Calculated properties

Q: What does r2SCAN give for Mg3Al14O24 in Cm?
A: The specific heat at constant volume at 298 K is 0.790 J g⁻¹ K⁻¹.

Task: estimate the r2SCAN result for ZnTiAs₂O₆ in Cm, No. 8 (remark: signs depend on the cell's orientation).
Answer: piezoelectric constant d31 -2.3 pC/N, piezoelectric constant d32 -1.3 pC/N, piezoelectric constant d33 -6.0 pC/N and piezoelectric constant d35 3.5 pC/N

Task: estimate the r2SCAN result for CdGeN2 in Pna21.
Answer: highest linear electro-optical (Pockels) coefficient 0.50 pm/V, maximum electro-optic figure of merit n³r 7.31 pm/V and maximum electro-optic figure of merit n³r/ε (ε along the field) 0.62 pm/V

Task: estimate the HSE06+SOC result for positive charge carriers (holes) in Ta₃S₅ in P1, No. 1.
Answer: Seebeck coefficient α for a doping density of 1e+18/cm³ at 600 K 11 uV/K, Seebeck coefficient α for a doping density of 1e+19/cm³ at 600 K 18 uV/K, Seebeck coefficient α for a doping density of 1e+20/cm³ at 600 K 73 uV/K and Seebeck coefficient α for a doping density of 1e+21/cm³ at 600 K 51 uV/K

Q: What does HSE06+SOC give for positive charge carriers (holes) in Hg₂BeTe₃ in Cmc2₁, No. 36?
A: The (S²σ/τ)_max at T = 300 K subject to abs(S) ≥ 100 μV/K is 3.2 ×10¹⁰ W/(m K² s).

Q: What does r2SCAN give for KNaPrTaO₅ in P4/nmm, No. 129?
A: The average second-order on-site IFC of K atoms is 29 N/m, the average second-order on-site IFC of Na atoms is 74 N/m, the average second-order on-site IFC of Pr atoms is 198 N/m, the average second-order on-site IFC of Ta atoms is 688 N/m and the average second-order on-site IFC of O atoms is 202 N/m.

Q: What does r2SCAN give for wurtzite AlP in P63mc?
A: The ΔE_hull is 5 meV/atom, the cohesion energy is 4.23 eV per atom and the crystal density is 2.34 g/cm³.
In experiments on AlP (F-43m), the cohesive energy is 4.26 eV per atom and the density is 2.41 g/cm³.

Q: What does r²SCAN+SOC give for n-type carriers in As₂Se₂S in C2/m, No. 12 (remark: The undoped crystal's own electrons and holes change the coefficient by 10 μV/K or more up to 10¹⁸ per cm³ at 900 K, and the second set's often at heavier doping and lower temperature too. Those values hang on the gap, and on giving electrons and holes the same relaxation time. r2SCAN usually makes a gap too narrow. HSE06 gives these bands a gap of 1.18 eV)?
A: The Seebeck coefficient α for a doping density of 1e+18/cm³ at 300 K is -362 uV/K, the Seebeck coefficient α for a doping density of 1e+19/cm³ at 300 K is -190 uV/K, the Seebeck coefficient α for a doping density of 1e+20/cm³ at 300 K is -81 uV/K and the Seebeck coefficient α for a doping density of 1e+21/cm³ at 300 K is -22 uV/K.